DFT results

formula & symmetry & case & theory & remark & result \\
\hline
MoP2 & Cmc21 & - & PBE & - & DOS within ~0.2 eV of EF 0.166 states/eV per atom \\
NbSi6Ta2 & #21 & - & r2SCAN+rVV10 & - & DOS within ~0.2 eV of EF 0.344 states/eV per atom \\
LaLi4Rb & #191 & - & SCAN & - & DOS within ~0.2 eV of EF 0.805 states/eV per atom \\
1T-NiTe2(10-10) & #164 & 16.6 Å slab & PBEsol & - & DOS within ~0.2 eV of EF 0.541 states/eV per atom \\
CaAg & Cmcm & (001) surface, 4.6 Å film & r²SCAN & - & DOS within ~0.2 eV of EF 0.353 states/eV per atom \\
Z phase (CrNNb) & - & (100) slab, 4.5 Å slab & r²SCAN & doubtful & DOS within ~0.2 eV of EF 0.724 states/eV per atom \\
Al2Ga(001) & #12 & 4.7 Å slab & PBE & doubtful: the k-mesh, or the interpolation on it, may be too coarse & DOS within ~0.2 eV of EF 0.592 states/eV per atom \\
rock-salt AsLa(001) & - & 12.2 Å slab & revPBE & doubtful & DOS within ~0.2 eV of EF 0.067 states/eV per atom \\
Al2CuMg(001) & #63 & 14.2 Å slab & PBE & - & DOS within ~0.2 eV of EF 0.349 states/eV per atom \\
D023 ZrAl3 & I4/mmm & (100) surface, 10.0 Å film & r²SCAN & - & DOS within ~0.2 eV of EF 0.374 states/eV per atom \\
Heusler Co2MnSi & Fm-3m & (110) surface, 3.9 Å film & PBE & - & DOS within ~0.2 eV of EF 0.884 states/eV per atom; spin polarization P close to the Fermi level 9.93 %; highest spin magnetic moment among all atomic sites 3.218 μB \\
Co3Ni2Si10 & C2/m & (001) surface, 8.0 Å film & r2SCAN+rVV10 & - & DOS within ~0.2 eV of EF 0.472 states/eV per atom \\